| crystal | case | functional | remark | result |
|---|---|---|---|---|
| fluorinated bixbyite Y2O3(111), with 3.1 F per nm² | ligand transfer F* + SiCl2(CH3)2 → Cl* + SiFCl(CH3)2, which hands Cl to a top Y atom (originally bonded to 3 O and 3 F), 1.94 nm² cell | RPBE//r2SCAN+rVV10 | r2SCAN+rVV10 missed its lab check on barriers | activation barrier (from the adsorbed state) 1.48 eV; transition-state energy (relative to the separated reactants) 1.51 eV; reverse barrier (from the adsorbed products) 1.64 eV; overall barrier (largest rise from any state to a later one, desorption included) 1.51 eV |
| methylated amorphous SiO2 (a model of SiOCH), with 2.8 Si-CH3 and 1.4 OH per nm² | reaction O-H* + TiI4 → O-TiI3* + HI, 1.45 nm² cell | ωB97M-V//r2SCAN+rVV10 | r2SCAN+rVV10 missed its lab check on barriers; one patch of a glass that a learned potential made; the slab may have a lower form | activation barrier (from the adsorbed state) 0.60 eV; transition-state energy (relative to the separated reactants) -0.08 eV |
| stepped 4H-SiC(0001) surface with bilayer steps, H-terminated except at the reaction site | reaction SiH3* + H* → SiH2* + H2(g) (elimination from an adsorbed fragment; the group's H leaves with the other site's H, and its Si atom bonds to that site) at an atom of a step's edge and the lower terrace's nearest (C-SiH3 and Si-H), lateral cell area of 2.62 nm² | ωB97M-V//r2SCAN+rVV10 | not checked against measurements; a lower path may exist | activation barrier (from the start of the path) 3.23 eV; reverse barrier (from the adsorbed products) 2.39 eV |
| hydroxylated monoclinic ZrO$_{2}$($\bar{1}$11) with 4.5 bridging OH nm⁻² | reaction O-H* + Mo(MeCp)(CO)2(NO) → O-Mo(CO)2(NO)* + MeCpH (Mo(MeCp)(CO)2(NO) = dicarbonyl(methylcyclopentadienyl)(nitrosyl)molybdenum), slab cell with a surface area of 1.33 nm² | HSE06-D3(BJ)//r2SCAN+rVV10 | r2SCAN+rVV10 missed its lab check on barriers | activation barrier (from the adsorbed state) 1.13 eV; transition-state energy (relative to the separated reactants) -0.09 eV |
| bare Ru(0001) slab | reaction [C6H17N2Si]* + MoO2Cl2 → Cl* + [C6H17N2Si]MoO2Cl* at a full inhibitor layer of bis(dimethylamino)dimethylsilane (bound by SiMe2(NMe2)2 → SiC6H17N2* + ½ H2; 1.9 per nm²), slab cell with a surface area of 1.57 nm² | rev-vdW-DF2//r2SCAN+rVV10 | not checked against measurements; from a constrained structure, not a true saddle; the adsorbed precursor is ionized, so this holds only at about one per cell | activation barrier (from the adsorbed state) 1.07 eV |
| bare W(110) | reaction Ru(cymene)(chd) → RuC16H20* + H* + H* (in which further bonds part too; Ru(cymene)(chd) = (1,3-cyclohexadiene)(p-cymene)ruthenium), 1.13 nm² cell | r2SCAN+rVV10 | this method missed its lab check on barriers; crowded by its periodic images; from a constrained structure, not a true saddle; the adsorbed molecule has a nearly broken bond | activation barrier (from the adsorbed state) 0.84 eV |
| clean Ge(001)-(2×1) surface | reaction Ge2H6(g) → GeH3* + GeH3* (dissociative adsorption; the two halves go to facing atoms of two dimer rows) at whichever two nearby dimer atoms give the lowest path (bare Ge and bare Ge), lateral cell area of 2.56 nm² | rev-vdW-DF2//r2SCAN+rVV10 | r2SCAN+rVV10 missed its lab check on barriers | activation barrier (from the adsorbed state) 0.60 eV; transition-state energy (relative to the separated reactants) 0.10 eV; reverse barrier 1.34 eV; overall barrier (largest rise from any state to a later one) 0.60 eV |
| wurtzite CoO(0001) with 5.7 bridging OH per nm² (a model of cobalt's native oxide) | reaction O-H* + HfCl4 → O-HfCl3* + HCl, 1.40 nm² cell | rev-vdW-DF2//r2SCAN+rVV10 | r2SCAN+rVV10 missed its lab check on barriers; includes a rearrangement of the surface; other bonds change too; the products lie above the transition state; the saddle covers only an earlier part of the step; the saddle covers only part of the step; this method nearly closes the oxide's gap | activation barrier (from the adsorbed state) 0.62 eV |
| LiF (100) | ligand transfer F* + Al(CH3)3 → CH3* + AlF(CH3)2, which hands CH3 to a top Li atom (originally bonded to 5 F), A = 1.18 nm² per surface cell | ωB97M-V//r2SCAN+rVV10 | r2SCAN+rVV10 missed its lab check on barriers; a lower path may exist; no saddle was found; the ligand ends on another atom | activation barrier (from the adsorbed state) 2.60 eV |
| Zn$_{2}$SiO$_{4}$ glass | reaction Zn-O + H2O → Zn-OH + H-O of one molecule with one Zn-O bond, at the bond with the lowest TS energy found | rev-vdW-DF2 on r2SCAN+rVV10 geometries | barely checked against measurements; a learned potential made the glass; probably about 0.2 eV too low, to judge by coupled cluster on molecules; the search is unsure in glasses with a metal; the molecule may have easier ways to react; the attacked bond doesn't fully break; includes the molecule's move from another atom, where it may react more easily | activation barrier (from the molecule's lowest state beside the bond) 0.34 eV |
| amorphous Si$_{3}$N$_{4}$ substrate covered with NH$_{2}$ at 4.3 per nm² and NH at 4.3 per nm² | etch step (*N)2SiF2 + H2O(g) → (*N)SiF2(OH) + *NH (H2O breaking the Si-N back bond; once the site has reacted with 1 HF; the site also has a dative bond to *NH), at the Si that starts bonded to F at 1.64, F at 1.68, N at 1.86, N at 1.96 and N at 1.97 Å, whose 1.96 Å bond breaks, 1.16 nm² cell | r2SCAN+rVV10 | this method missed its lab check on barriers; a barrierless path may exist; a higher saddle may lie on the way; its edge-sharing tetrahedra may be unusually reactive; one patch of a glass that a learned potential made; one site of one small amorphous model; the saddle covers only a later part of the step; the surface is metastable, as it has a lower form | activation barrier (from the adsorbed state) 1.14 eV; transition-state energy (relative to the separated reactants) 0.39 eV |
| otherwise clean Si(001)-2×1 | reaction GeH2* → GeH* + H* (decomposition of an adsorbed fragment; the group's H moves to a surface Si atom that is bonded to its site) bridging neighbouring atoms of two dimers in one row (Si and Si), 2.36 nm² cell | HSE06-D3(BJ)//r2SCAN+rVV10 | r2SCAN+rVV10 missed its lab check on barriers; a state with two lone dangling bonds may have a lower, spin-polarized form | activation barrier 0.93 eV; reverse barrier 0.95 eV |
| amorphous Ta$_{2}$O$_{5}$ with 4.7 OH/nm² | reaction O-H* + MoCl5 → O-MoCl4* + HCl at a full inhibitor layer of aniline (bound by aniline + OH* → C6H6N* + H2O; 3.9 per nm²), less one molecule per cell,, slab cell with a surface area of 1.27 nm² | HSE06-D3(BJ)//r2SCAN+rVV10 | not checked against measurements; one patch of a glass that a learned potential made; the adsorbed precursor is ionized, so this holds only at about one per cell; the slab has a lower form | activation barrier (from the adsorbed state) 0.71 eV |
| bare TiN(100) | reaction [C2H5O]* + Ru(PhEt)(Et-chd) → [C2H5O]Ru(PhEt)* + Et-chd (Ru(PhEt)(Et-chd) = (1-ethyl-1,4-cyclohexadiene)(ethylbenzene)ruthenium) at a full inhibitor layer of ethanol (bound by EtOH → C2H5O* + ½ H2; 6.7 per nm²), 1.78 nm² cell | rev-vdW-DF2//r2SCAN+rVV10 | not checked against measurements; from a constrained structure, not a true saddle; its electronic state is in doubt | activation barrier (from the adsorbed state) 6.14 eV |
| amorphous InGaZnO4 with 6.9 OH per nm² | reaction O-H* + O-Hf(NMe2)3* → (O)2Hf(NMe2)2* + HNMe2 (later ligand exchange; following O-H* + Hf(NMe2)4 → O-Hf(NMe2)3* + HNMe2; the grafted Hf is bonded to one O and one OH of the surface), 1.16 nm² cell | RPBE//r2SCAN+rVV10 | r2SCAN+rVV10 missed its lab check on barriers; a lower path may exist; may be largely strain; one patch of a glass that a learned potential made | activation barrier (from an intermediate) 0.41 eV |
| H-covered Si(001)-(2×1) with unrebonded SB step edges, apart from the reacting sites | reaction CH3* + H* → CH4(g) (recombinative desorption) at two neighbouring atoms of a step's edge (Ge-CH3 and Ge-H), lateral cell area of 4.73 nm² | r2SCAN+rVV10 | this method missed its lab check on barriers; a spin crossing wasn't calculated; a state with two lone dangling bonds may have a lower, spin-polarized form | activation barrier 2.48 eV |